amorphous In-Ga-Zn-O (In:Ga:Zn = 5:1:6), In atom (bonded to 5 O; 3.33 Å from the defect) at an O vacancy holding two H (charge 0; as two H on metals; the missing O was bonded to 1 In and 3 Zn; nearest metals Zn at 1.9 Å, Zn at 1.9 Å, In at 2.1 Å, Zn at 2.2 Å and In at 3.6 Å) by HSE06 on r²SCAN geometries (remark: such values missed their lab check, which had only other elements; a learned potential made the glass) -> quadrupole coupling C_Q of ¹¹⁵In -95 MHz
amorphous In-Ga-Zn-O (In:Ga:Zn = 1:1:2), In atom (bonded to 6 O; 3.46 Å from the defect) at interstitial H (charge -1; as H on metal; nearest metals Zn at 1.7 Å, In at 1.9 Å, Zn at 2.7 Å, Ga at 2.9 Å and Zn at 3.4 Å) by r2SCAN meta-GGA (remark: such values missed their lab check, which had only other elements; a learned potential made the glass; usually not the lowest form at this charge; includes a lasting rearrangement of the glass) -> quadrupole coupling C_Q of ¹¹⁵In 242 MHz, field-gradient asymmetry η 0.13
amorphous In-Ga mixed oxide with a molar In-to-Ga ratio of 3:1, In atom (bonded to 6 O at 2.10 to 2.60 Å), pristine structure from quench run 2 by r²SCAN with semicore states (remark: such values missed their lab check, which had only other elements; a learned potential made the glass) -> quadrupole coupling C_Q of ¹¹⁵In 260 MHz
amorphous In-Zn mixed oxide with a molar In-to-Zn ratio of 2:1, In atom (bonded to 5 O at 2.01 to 2.27 Å), pristine structure from quench run 1 by LAK on r²SCAN geometries (remark: such values missed their lab check, which had only other elements; a learned potential made the glass) -> quadrupole coupling C_Q of ¹¹⁵In -255 MHz
amorphous InGaZnO4 of low density (4.75 g/cm³), In atom (bonded to 4 O; to 5 O without the defect; 2.43 Å from the defect) at an O vacancy (charge +2; the missing O was bonded to 3 In; nearest metals In at 2.4 Å, In at 2.6 Å, In at 2.9 Å, Zn at 3.1 Å and In at 4.0 Å) by LAK on r²SCAN geometries (remark: such values missed their lab check, which had only other elements; a learned potential made the glass) -> quadrupole coupling C_Q of ¹¹⁵In 318 MHz
amorphous In-Zn mixed oxide with a molar In-to-Zn ratio of 1:1, In atom (bonded to 6 O at 2.09 to 2.35 Å), pristine structure from quench run 1 by r²SCAN with semicore states (remark: such values missed their lab check, which had only other elements; a learned potential made the glass) -> quadrupole coupling C_Q of ¹¹⁵In -144 MHz
amorphous In-Ga-Zn-O (In:Ga:Zn = 3:1:2), In atom (bonded to 5 O at 2.01 to 2.59 Å), pristine structure from quench run 2 by LAK on r²SCAN geometries (remark: such values missed their lab check, which had only other elements; a learned potential made the glass) -> quadrupole coupling C_Q of ¹¹⁵In -317 MHz
amorphous In-Ga-Zn-O (In:Ga:Zn = 3:1:1), In atom (bonded to 5 O at 2.09 to 2.21 Å), pristine structure from quench run 4 by r²SCAN with semicore states (remark: such values missed their lab check, which had only other elements; a learned potential made the glass) -> quadrupole coupling C_Q of ¹¹⁵In 259 MHz
amorphous In-Ga-Zn-O (In:Ga:Zn = 2:1:1), In atom (neighbours O at 2.10, 2.14, 2.19 and 2.25 Å; H at 1.83 Å; nearest metal Ga at 3.17 Å; 1.83 Å from the defect) at an O vacancy holding one H (charge +1; as H on metal; the missing O was bonded to 2 In and 1 Ga; nearest metals In at 2.1 Å, In at 2.1 Å, Ga at 2.8 Å, Zn at 3.7 Å and Ga at 3.9 Å) by r2SCAN meta-GGA (remark: such values missed their lab check, which had only other elements; a learned potential made the glass; includes a lasting rearrangement of the glass) -> quadrupole coupling C_Q of ¹¹⁵In -166 MHz, field-gradient asymmetry η 0.38
amorphous In2O3, In atom (bonded to 5 O; 3.25 Å from the defect) at interstitial H (charge +1; as a hydroxyl; nearest metals In at 2.6 Å, In at 2.6 Å, In at 2.7 Å, In at 3.1 Å and In at 3.3 Å) by HSE06 on r²SCAN geometries (remark: such values missed their lab check, which had only other elements; a learned potential made the glass) -> quadrupole coupling C_Q of ¹¹⁵In -124 MHz
amorphous In-Ga-Zn-O (In:Ga:Zn = 10:1:1), In atom (bonded to 5 O; 2.56 Å from the defect) at an O vacancy (charge +2; the missing O was bonded to 4 In; nearest metals In at 2.2 Å, In at 2.5 Å, In at 2.6 Å, In at 2.6 Å and In at 3.7 Å) by LAK on r²SCAN geometries (remark: such values missed their lab check, which had only other elements; a learned potential made the glass) -> quadrupole coupling C_Q of ¹¹⁵In -182 MHz
amorphous In-Ga-Zn-O (In:Ga:Zn = 1:3:2), In atom (bonded to 5 O at 2.06 to 2.36 Å), pristine structure from quench run 4 by r2SCAN meta-GGA (remark: such values missed their lab check, which had only other elements; a learned potential made the glass) -> quadrupole coupling C_Q of ¹¹⁵In -276 MHz, field-gradient asymmetry η 0.56
amorphous In-Ga-Zn-O (In:Ga:Zn = 3:2:1), In atom (bonded to 5 O; 3.44 Å from the defect) at an O vacancy holding one H (charge +1; as H on metal; the missing O was bonded to 2 In, 1 Ga and 1 Zn; nearest metals Ga at 1.9 Å, Zn at 2.5 Å, In at 2.7 Å, In at 3.1 Å and In at 3.6 Å) by r2SCAN meta-GGA (remark: such values missed their lab check, which had only other elements; a learned potential made the glass) -> quadrupole coupling C_Q of ¹¹⁵In 160 MHz, field-gradient asymmetry η 0.38
amorphous In-Ga oxide (In:Ga = 2:1), In atom (bonded to 6 O; 3.96 Å from the defect) at an O vacancy (charge +2; the missing O was bonded to 1 In and 2 Ga; nearest metals Ga at 2.1 Å, In at 2.4 Å, Ga at 2.6 Å, In at 3.3 Å and In at 3.3 Å) by HSE06 on r²SCAN geometries (remark: such values missed their lab check, which had only other elements; a learned potential made the glass; the sign means little, as η is near 1) -> quadrupole coupling C_Q of ¹¹⁵In 113 MHz
amorphous In-Ga-Zn-O (In:Ga:Zn = 1:1:4), In atom (neighbours O at 2.16, 2.18, 2.21, 2.26, 2.35 and 2.39 Å; nearest metal Ga at 3.12 Å; 2.72 Å from the defect) at interstitial H (charge +1; as a hydroxyl; nearest metals Zn at 2.5 Å, Zn at 2.5 Å, In at 2.6 Å, Zn at 2.7 Å and In at 2.7 Å) by LAK on r²SCAN geometries (remark: such values missed their lab check, which had only other elements; a learned potential made the glass; includes a lasting rearrangement of the glass) -> quadrupole coupling C_Q of ¹¹⁵In 230 MHz, field-gradient asymmetry η 0.07
amorphous In-Ga-Zn-O (In:Ga:Zn = 4:1:1), In atom (bonded to 5 O; 3.21 Å from the defect) at an O vacancy holding two H (charge +2; as one H on metal and a hydroxyl; the missing O was bonded to 2 In, 1 Ga and 1 Zn; nearest metals In at 1.6 Å, Ga at 2.4 Å, In at 2.5 Å, Zn at 2.8 Å and In at 3.7 Å) by HSE06 on r²SCAN geometries (remark: such values missed their lab check, which had only other elements; a learned potential made the glass) -> quadrupole coupling C_Q of ¹¹⁵In 301 MHz
amorphous In-Ga-Zn-O (In:Ga:Zn = 4:2:3), In atom (bonded to 6 O at 2.05 to 2.33 Å), pristine structure from quench run 2 by r2SCAN meta-GGA (remark: such values missed their lab check, which had only other elements; a learned potential made the glass) -> quadrupole coupling C_Q of ¹¹⁵In -231 MHz, field-gradient asymmetry η 0.37
amorphous In-Ga-Zn-O (In:Ga:Zn = 2:1:3), In atom (bonded to 6 O; 3.00 Å from the defect) at interstitial H (charge +1; as a hydroxyl; nearest metals Zn at 2.5 Å, Zn at 2.5 Å, In at 2.7 Å, Zn at 2.7 Å and In at 3.0 Å) by LAK on r²SCAN geometries (remark: such values missed their lab check, which had only other elements; a learned potential made the glass) -> quadrupole coupling C_Q of ¹¹⁵In 240 MHz
amorphous In-Zn oxide (In:Zn = 1:3), In atom (bonded to 5 O and 1 H; to 6 O without the defect; 2.42 Å from the defect) at an O vacancy holding two H (charge +2; as one H on metal and a hydroxyl; the missing O was bonded to 1 In and 3 Zn; nearest metals Zn at 1.9 Å, Zn at 1.9 Å, In at 2.4 Å, Zn at 2.5 Å and Zn at 3.0 Å) by LAK on r²SCAN geometries (remark: such values missed their lab check, which had only other elements; a learned potential made the glass; the sign means little, as η is near 1) -> quadrupole coupling C_Q of ¹¹⁵In -209 MHz
amorphous In-Ga-Zn-O (In:Ga:Zn = 2:1:2), In atom (bonded to 4 O and 1 H; to 5 O without the defect; 2.06 Å from the defect) at interstitial H (charge -1; as H on metal; nearest metals Zn at 1.6 Å, In at 2.1 Å, Zn at 2.5 Å, Ga at 2.5 Å and Zn at 3.2 Å) by HSE06 on r²SCAN geometries (remark: such values missed their lab check, which had only other elements; a learned potential made the glass; usually not the lowest form at this charge; includes a lasting rearrangement of the glass) -> quadrupole coupling C_Q of ¹¹⁵In -196 MHz
amorphous In-Ga-Zn oxide (In:Ga:Zn = 2:2:1), In atom (bonded to 6 O; 2.49 Å from the defect) at interstitial H (charge +1; as a hydroxyl; nearest metals Ga at 2.4 Å, In at 2.5 Å, Zn at 2.8 Å, Ga at 2.9 Å and In at 3.4 Å) by r2SCAN meta-GGA (remark: such values missed their lab check, which had only other elements; a learned potential made the glass) -> quadrupole coupling C_Q of ¹¹⁵In 300 MHz, field-gradient asymmetry η 0.74
amorphous In-Ga mixed oxide with a molar In-to-Ga ratio of 1:1, In atom (bonded to 7 O; 2.69 Å from the defect) at interstitial H (charge +1; as a hydroxyl; nearest metals In at 2.6 Å, In at 2.7 Å, In at 2.7 Å, In at 3.0 Å and Ga at 3.0 Å) by HSE06 on r²SCAN geometries (remark: such values missed their lab check, which had only other elements; a learned potential made the glass; includes a lasting rearrangement of the glass) -> quadrupole coupling C_Q of ¹¹⁵In -208 MHz
amorphous In-Ga-Zn-O (In:Ga:Zn = 5:1:3), In atom (bonded to 5 O at 2.09 to 2.19 Å), pristine structure from quench run 3 by HSE06 on r²SCAN geometries (remark: such values missed their lab check, which had only other elements; a learned potential made the glass; the sign means little, as η is near 1) -> quadrupole coupling C_Q of ¹¹⁵In 244 MHz